Computed values

formula	space group	functional	zz component of the Co electric-field-gradient tensor in its principal axis system [×10²¹ V/m²]
CoNi₇	Fm3̄m	DFT (r2SCAN)	0.00